Computed values

| Crystal | System | Theory | Remark | Static electronic polarizability (α$_{xx}$ + α$_{yy}$ + α$_{zz}$)/3 [Å³] |
|---|---|---|---|---|
| gaseous SbH2(NiPr2) | name: (diisopropylamido)dihydridoantimony | ωB97M-V without VV10//ωB97X-D3(BJ) | not checked against measurements | 18.7 |
| gaseous ScH(tBu)2 | name: bis(tert-butyl)hydridoscandium | ωB97M-V without VV10//ωB97X-D3(BJ) | not checked against measurements | 21.8 |
| gaseous BCpMe2 | name: (cyclopentadienyl)dimethylborane | ωB97M-V without VV10//ωB97X-D3(BJ) | not checked against measurements | 14.3 |